First-principles data

formula	space group	theory	remark	result
Ni2CoThY3CsC9	Pmn2_1	r2SCAN	the crystal is unstable	−ΔE for reaction with Mg(s) 0.04 eV per Mg atom
YB3	Pmc2_1	r2SCAN	the crystal is unstable	−ΔE for reaction with Mg(s) 0.05 eV per Mg atom
MnSc3O	Pm-3m	r2SCAN	-	−ΔE for reaction with Mg(s) 0.21 eV per Mg atom; relative mass increase Δm/m_0 for the first Mg uptake step 9.3 %
NbZr3N	Pm-3m	r2SCAN	the crystal is unstable	−ΔE for reaction with Mg(s) 0.43 eV per Mg atom
Sc3YO	P2_1/c	r2SCAN	the crystal is unstable	−ΔE for reaction with Mg(s) 1.01 eV per Mg atom
TaHf2N	R-3m	r2SCAN	-	−ΔE for reaction with Mg(s) 0.00 eV per Mg atom; relative mass increase Δm/m_0 for the first Mg uptake step 0.0 %
YMgIr	P-62m	r2SCAN	-	−ΔE for reaction with Mg(s) 0.01 eV per Mg atom; relative mass increase Δm/m_0 for the first Mg uptake step 70.6 %